compound, space group, case, method, remark, result
"lithium and silicon co-doped zinc blende AlN, 4.17 at.% Li and 8.33 at.% Si on the cation sublattice", -, "cell and ions relaxed to zero stress, single Al42Si4Li2N48 SQS cell", r²SCAN+rVV10, not checked against measurements, "energy difference from the wurtzite phase, E − E_wurtzite 75.7 meV per formula unit"
amorphous phase of In-Ga-Zn-O with 2:1:3 cation stoichiometry, -, "Ga atom (bonded to 4 O; to 5 O without the defect; 2.72 Å from the defect) at an O vacancy holding one H (charge +1; as H on metal; the missing O was bonded to 2 In and 1 Ga; nearest metals In at 2.1 Å, In at 2.3 Å, Ga at 2.7 Å, Zn at 3.0 Å and Ga at 3.2 Å)", LAK on r²SCAN geometries, such values missed their lab check; a learned potential made the glass; includes a lasting rearrangement of the glass, C_Q (e²qQ/h) of ⁷¹Ga 39.0 MHz
adsorbed SiI2 on Si-terminated Mo3Si(110) carrying 14.8 pre-adsorbed N per nm², -, simulation cell of 1.35 nm² in the surface plane, RPBE//rev-vdW-DF2, the same calculation in rev-vdW-DF2 missed its lab check on clean surfaces; the surface itself rearranges; the layer rearranges into a lower form than its reference; an adsorbed state may be short-lived; the layer has a lower arrangement that the search missed; may include a further rebuilding of the surface, shift in adsorption energy vs. the clean surface (positive if weaker) 2.38 eV
decomposition of SiH2Cl2* to SiH2Cl* + Cl* over silicon-terminated TaSi2(10-12) with preadsorbed tantalum (17.7 atoms/nm²), -, simulation cell of 1.53 nm² in the surface plane, rev-vdW-DF2, this method missed its lab check on clean surfaces' barriers; the layer has a lower arrangement that the search missed; the surface itself rearranges; further bonds break past the saddle, apparent activation energy relative to the gas-phase reactant -3.50 eV
Ge4SeS3, P-1, "O on Se's site, an ordered alloy, with the pure elements as reservoirs", r²SCAN+rVV10 with HSE06 band edges, not checked against measurements, energy of defect formation with the Fermi level at the gap centre -1.43 eV; lowest-formation-energy charge state at midgap 0.00 e
clean anatase TiO2(101) surface, -, "ordered monolayer of the carboxylic acid C7H5F9O2 (R-COOH → RCOO* + H*, R = 1H,1H,2H,2H-perfluorohexyl, H* on a surface anion), molecular coverage 2.07 nm⁻², 2 per periodic cell", optB88-vdW on rev-vdW-DF2 geometries, this kind of calculation missed its lab check; such changes were mostly too negative, "work function shift ΔΦ on coating (vacuum-level step, excluding band bending) -0.45 eV"
hydroxylated monoclinic HfO2(001) surface (7.6 bridging OH/nm²), -, "N atom (in C4H13HfN2O; bonded to 2 C and Hf; one of 2 alike) of the adsorbed product of the step O-Hf(NMe2)3* + H2O → O-Hf(NMe2)2(OH)* + HNMe2 (earlier: Hf(NMe2)4 binds at O-H and loses NMe2 as HNMe2), areal coverage of 0.95 per square nanometer", r²SCAN ΔSCF on r²SCAN+rVV10 geometries, "its lab check passed, but had no case like this; the product may have lower forms", binding energy E_b of the nitrogen 1s level with respect to the vacuum level of the surface without adsorbates (calibrated to one measured line) 402.46 eV
Si-Si cleavage by NH2O⁻(aq) in silicon modeled as the SiH3-SiH3 cluster, -, "microsolvated by 3 extra waters, 1 mol/L etchant, associative route", r²SCAN-D4/SMD//B3LYP-D4, this method missed its lab check, "ΔG_RC relative to isolated reactants (T = 25 °C) 20.2 kJ/mol; Gibbs free energy at 25 °C of adduct intermediate Int1 referenced to the infinitely separated reactants 9.8 kJ/mol; free energy of intermediate 2, with the bond cleaved and a new group on the centre, relative to the isolated reactants at 25 °C 50.6 kJ/mol; G_rel of the 3rd TS (H transfer, T = 25 °C, zero at separated reactants) 43.4 kJ/mol; relative free energy of the product complex (PC) at 25 °C, with the sum of the isolated reactants set to zero -66.0 kJ/mol"
diamond cubic Si, Fd-3m, "B on Si's site next to N on Si's site, net spin 0 μB at charge 0 and 1 μB at charge -1", DD-r²SCAN, -, acceptor ionization energy (0/-) 0.88 eV; (0/-) charge transition level below the CBM 0.27 eV
"initially bare hexagonal La2O3(0001), after adsorbing 3.3 HBr per nm²", -, 1.20 nm² cell, r²SCAN+rVV10, "a rebuilt layer, which a real surface needn't reach; from a provisional projection", "mean ICOHP of the intact La–O back bonds before modification, for surface La bonded to 1 Br of the added atoms -3.17 eV; post-modification mean ICOHP of surviving back bonds to O at surface La bonded to 1 added Br -3.40 eV"
"Ge(111), with one H on each top Ge atom", -, "etch step (*Ge)GeH3 + *Ge-H → *Ge + *Ge + GeH4(g) (GeH4 leaving, with a neighbour's H; once the site has reacted with 2 H2), 1.25 nm² cell", r²SCAN+rVV10, may include the relief of strain in an etched pit, "zero-point vibrational energy correction to the reaction energy, products at infinite separation -0.07 eV"
pseudomorphic Al0.25Ga0.75N/GaN(0001), -, Ga atom (bonded to 3 N at 1.94 Å; 2.0 Å from the defect's centre; 4.2 Å into the Al0.25Ga0.75N from the interface at the Ga face (0001) of GaN) at an N vacancy (charge +1; 3.5 Å into the Al0.25Ga0.75N from the interface at the Ga face (0001) of GaN) in a stack, PBEsol ΔSCF on HSE06 geometries, atoms' shifts narrowly missed their lab check; one small model of the interface; the alloy is an ordered stand-in, "change in the same atom's Ga 2p binding energy on introducing the defect 0.46 eV; Ga 2p core-level shift in the initial-state approximation, with respect to the same atom in the absence of the defect 0.87 eV; final-state contribution to the Ga 2p core-level shift relative to the same atom without the defect -0.41 eV"
ruthenium metal (Ru), P6_3/mmc, S diffusing interstitially, RPBE on rescaled r²SCAN geometries, "not checked against measurements; the small cell strains the interstitial, raising its energy; the small cell strains the saddle, raising its energy", classical (001) in-plane migration barrier (no ZPE) 0.88 eV; diffusion barrier in the (001) plane with r2SCAN zero-point correction 0.86 eV
reaction Co(tmeda)Cl2* → Co(CH3N(CH2)CH2CH2N(CH3)CH3)Cl2* + H* on Si-terminated CoSi2(111) precovered with 8.1 H per nm², -, "1.49 nm² cell, tmeda: tetramethylethylenediamine", optB88-vdW//rev-vdW-DF2, "the same calculation in rev-vdW-DF2 missed its lab check on clean surfaces' barriers; the layer has a lower arrangement that the search missed; the barrier may be far too high, as the path may not begin at the reactant's lowest pose", apparent activation energy relative to the gas-phase reactant -0.29 eV
added argon atom in amorphous WN, -, "in one cell, at the highest saddle of the easiest endless path, with nearby atoms W 2.22, N 2.35, N 2.41, W 2.47, N 2.54 Å away", r²SCAN, a learned potential made the glass, net Bader charge of the argon atom -0.13 e; estimated argon partial volume v_Ar 20.5 Å3; largest single-atom displacement in the host matrix (species: N) 1.75 angstrom
wurtzite zinc(II) oxide, P6_3mc, "Cu–Si complex (Cu(Zn)–Si(Zn)), charge +2, spin 1/2, about C1 symmetry, nucleus: O with 1 Cu at 1.88 Å and 3 Zn at 1.98 to 2.00 Å, 1.88 Å from the atom with the most spin", PBEsol on HSE06 geometries, -, ¹⁷O A_iso -9.03 MHz; ¹⁷O dipolar hyperfine coupling T (A∥ = a_iso + 2T) -15.4 MHz; ¹⁷O NQCC -1.67 MHz; Voronoi spin population of the atom 0.093 electrons
rhenium (Re), P6_3/mmc, "F diffusing interstitially, in the direction of most rapid transport, [001]", RPBE + harmonic transition-state theory on rescaled r²SCAN geometries and vibrations, "not checked against measurements; most of the impurity would be trapped at vacancies, so a measured diffusivity would be lower; reaching this path from the most stable site may cost more", log10 of the diffusion coefficient in m²/s at 100 °C -17.4; log10 of the diffusion coefficient in m²/s at 400 °C -12.6; log10 of the diffusion coefficient in m²/s at 800 °C -10.4; activation energy for diffusion from the Arrhenius slope at 400 °C 0.79 eV; log10 of the diffusion pre-exponential factor D_0 (m²/s) at 400 °C -6.7
diffusion of the pair of substitutional B and a vacancy on Si sites along the coincidence interface of tetragonal MoSi2(110) with Ti-terminated TiN(111), -, "4:9 lattice match, 0.1° rotation, strains of 0.9% and 0.6% in TiN", RPBE, the same calculation in r2SCAN missed its lab check; an idealized interface, "E_m along [-111] 2.11 eV; migration barrier in the plane, perpendicular to [-111] 2.11 eV; minimum migration barrier over directions, relative to the bulk value 1.56 eV; migration barrier in the easiest direction minus the bulk's, plus the segregation energy -0.01 eV"
cyclo[CCHCH2CHCHCHCHCH](ads) + O(ads) → cyclo[CCCH2CHCHCHCHCH](ads) + OH(ads) on Rh(100), -, -, rev-vdW-DF2, not checked against measurements, "energy change of the surface reaction, each species adsorbed on its own -0.18 eV"
ordered Mg0.5Zn0.5Se, P-4m2, "interstitial P atom (P(i)), chemically ordered alloy", r²SCAN+rVV10 with HSE06 band edges, a lower state may be missing; the host's gap may be too narrow, (+/0) charge transition level above the VBM 1.41 eV; donor ionization energy (+/0) 1.54 eV; acceptor ionization energy (0/-) 1.71 eV; (0/-) charge transition level below the CBM 1.23 eV
amorphous SiO2 on amorphous InGaZnO4, -, O atom (bonded to 1 H at 0.99 Å and 2 In at 2.08 to 2.14 Å; bonded to the added H; 1.0 Å into the amorphous InGaZnO4 from the interface) at a Ga vacancy with added 2 H (charge -1; 2.4 Å into the amorphous InGaZnO4 from the interface) in a stack, PBEsol ΔSCF on HSE06 geometries, atoms' shifts narrowly missed their lab check; one small model of the interface; includes a wider rearrangement of the stack; atoms move off their sites, O 1s XPS peak shift toward higher binding energy from the average position inside the amorphous InGaZnO4 before the defect is introduced 0.55 eV; O 1s initial-state shift with respect to the average binding energy in the interior of the amorphous InGaZnO4 without the defect -0.19 eV; screening contribution to the O 1s binding-energy shift with respect to the average inside the a-InGaZnO4 without the defect 0.74 eV
monoclinic zirconium oxide, -, "Ti–Y complex (Ti(Zr)–Y(Zr)), charge-state-specific ground-state geometry", r²SCAN, the pair may not be bound; not checked against measurements, "(-/2-) charge transition level above the VBM 3.61 eV; pressure dependence of the (-1/-2) level above E_V, d(E_T − E_V)/dP 21 meV/GPa; ∂(E_CBM − ε(-1/-2))/∂P -20 meV/GPa"
reaction Cu(cyclo[CH2CH2CHCHCH2CHCHCH])(hfac)* → Cu(hfac)* + cyclo[CH2CH2CHCHCH2CHCHCH]* on Al/Cu-terminated η2-CuAl(001) (axes b < c < a), -, hfac: hexafluoroacetylacetonate, optB88-vdW//rev-vdW-DF2, "the same calculation in rev-vdW-DF2 missed its lab check; close to its periodic image, so may depend on the cell's size; no saddle, and the path may rise further", proposed-path barrier height above the adsorbed initial state 0.19 eV
amorphous In-Ga-Zn oxide (In:Ga:Zn = 1:4:1), -, "Ga atom (bonded to 4 O; to 5 O without the defect; 2.48 Å from the defect) at interstitial H (charge -1; as a hydroxyl; nearest metals Ga at 2.5 Å, Zn at 2.5 Å, Ga at 2.5 Å, Ga at 2.5 Å and Ga at 2.7 Å)", LAK on r²SCAN geometries, "such values missed their lab check; a learned potential made the glass; metals trap two of the electrons, and in HSE06 such forms are almost never as stable as charge +1; includes a lasting rearrangement of the glass", C_Q (e²qQ/h) of ⁷¹Ga -29.5 MHz